First-principles data

Sb2SeS2 [R-3m] by r2SCAN+rVV10 -> heat of formation -0.23 eV/atom
SrZn2 [Imma] by r2SCAN meta-GGA -> plasma frequency ω_p 3.7 eV, r.m.s. band velocity at the Fermi level 0.50 ×10⁶ m/s, electronic density of states N(E_F) for both spin directions 0.50 per eV per atom, λ_e-ph 0.51, transport electron-phonon coupling constant 0.55, median phonon energy weighted by α_tr²F(ω)/ω 10 meV
AlSe [P-6m2] by HSE06 hybrid DFT -> high-frequency relative permittivity 5.89, n 2.43, n_max − n_min 0.314, reflectance R (hν < E_g) 0.173, α_e 7.39 Å³ per formula unit
Ag2AuAlF6 [C2/m], at 300 K by r2SCAN meta-GGA -> a-axis κ_ph within one 100 nm crystallite 2.1 W/(m K), grain-interior phonon thermal conductivity parallel to b at 100 nm grain size 0.73 W/(m K), single-grain lattice thermal conductivity κ_l (c axis, 100 nm grain) 1.1 W/(m K)